{"compound": "digallium triselenide (Ga2Se3)", "space_group": "C2/m, no. 12", "system": "nanosheet, 2 layers", "method": "HSE06+D3(BJ)", "calculated direct band gap [eV]": 2.128, "directional harmonic mean hole mass ⟨1/mh*⟩⁻¹ [mₑ]": 0.368, "measured": "bulk Ga2Se3 (α, sphalerite, F-43m): smallest direct gap 2.1 eV"}
{"compound": "CKN6O2", "space_group": "P-1, no. 2", "system": "(0 1 0)-oriented surface, 12.1 Å film", "method": "HISS", "calculated direct band gap [eV]": 5.246}
{"compound": "Al3As5BGa", "space_group": "Imm2, no. 44", "system": "(1 0 0)-oriented surface, 3.9 Å film", "method": "hybrid DFT (HSE06)", "calculated direct band gap [eV]": 2.093}
{"compound": "Se5Sn", "space_group": "C2/m, no. 12", "system": "nanosheet, 1 layer", "method": "DFT-LDA", "calculated direct band gap [eV]": 0.935}
{"compound": "SnBiSbTe4", "space_group": "P2/m", "method": "rVV10", "calculated direct band gap [eV]": 0.226}
{"compound": "orthorhombic CaZrO3", "space_group": "Pnma", "method": "hybrid DFT (HSE06)", "calculated direct band gap [eV]": 5.675}
{"compound": "BaO8TiV2", "space_group": "C2/m, no. 12", "system": "(1 1 0)-oriented surface, 14.1 Å film", "method": "HISS+SOC", "calculated direct band gap [eV]": 3.087}
{"compound": "SrMgGe", "space_group": "Pnma", "system": "(001) surface, 12.7 Å film", "method": "hybrid DFT (HSE06)", "calculated direct band gap [eV]": 0.242}
{"compound": "Br5In2K3", "space_group": "I4/mmm, no. 139", "system": "(1 1 0)-oriented surface, 13.0 Å film", "method": "HSEsol", "calculated direct band gap [eV]": 3.175}
{"compound": "AgBaBiSe3", "space_group": "P21/m, no. 11", "system": "(0 1 0)-oriented surface, 6.4 Å film", "method": "DFT (r2SCAN)", "calculated direct band gap [eV]": 1.286}
{"compound": "AsCdCs2H", "space_group": "P21/m, no. 11", "system": "(0 1 0)-oriented surface, 4.5 Å film", "method": "DFT-LDA", "calculated direct band gap [eV]": 1.251}
{"compound": "scheelite-type LLF", "method": "DFT (r2SCAN)", "calculated direct band gap [eV]": 8.074, "measured": "band gap 10.4 eV (scheelite, single crystal)"}
{"compound": "Al3AsGaP3", "space_group": "P3m1, no. 156", "system": "(11-20)-oriented surface, 7.8 Å film", "method": "hybrid DFT (HSE06)", "calculated direct band gap [eV]": 2.550}
{"compound": "Al3GaP2Sb2", "space_group": "Cm, no. 8", "system": "(0 1 0)-oriented surface, 10.3 Å film", "method": "hybrid DFT (HSE06)", "calculated direct band gap [eV]": 1.540}
{"compound": "Ag2BiSbSe4", "space_group": "Imma, no. 74", "system": "(1 1 0)-oriented surface, 8.6 Å film", "method": "DFT (PBEsol)", "calculated direct band gap [eV]": 0.899}
{"compound": "MgSe2TeZn2", "space_group": "Cm, no. 8", "system": "(0 1 0)-oriented surface, 4.2 Å film", "method": "DFT-LDA", "calculated direct band gap [eV]": 2.499}
{"compound": "CaCuLaTe3", "space_group": "P21/m, no. 11", "system": "(0 1 0)-oriented surface, 6.4 Å film", "method": "hybrid DFT (HSE06)", "calculated direct band gap [eV]": 1.102}
{"compound": "Rb2LiAlH6", "space_group": "Fm-3m", "system": "(110) surface, 5.6 Å film", "method": "hybrid DFT (HSE06)", "calculated direct band gap [eV]": 3.292}
{"compound": "CN2O2Y2", "space_group": "P-3m1, no. 164", "system": "(11-20)-oriented surface, 5.5 Å film", "method": "DFT (PBEsol)", "calculated direct band gap [eV]": 2.793}
{"compound": "cadmium(II) oxide (CdO)", "space_group": "P63/mmc, no. 194", "system": "(0001)-oriented surface, 11.8 Å film", "method": "r2SCAN+rVV10", "calculated direct band gap [eV]": 0.638, "measured": "CdO (Fm-3m): smallest direct gap 2.26 eV (polycrystal, optical, degenerate n-type, annealed at 900 C, Burstein shifted, photocurrent spectroscopy)"}
{"compound": "aragonite (calcium carbonate)", "system": "(0 0 1)-oriented surface, 4.0 Å film", "method": "MS-PBEl", "calculated direct band gap [eV]": 4.376}
{"compound": "CaCl4CsRb", "system": "(100) surface slab, about 8 Å thick, with Ba for the outermost Ca", "method": "HSEsol", "calculated direct band gap [eV]": 5.701}
{"compound": "diindium pentatelluride (In2Te5)", "space_group": "C2/m, no. 12", "system": "nanosheet, 2 layers", "method": "rVV10", "calculated direct band gap [eV]": 1.040}
{"compound": "Al3GaInSb5", "space_group": "Imm2, no. 44", "method": "hybrid DFT (HSE06)", "calculated direct band gap [eV]": 1.271}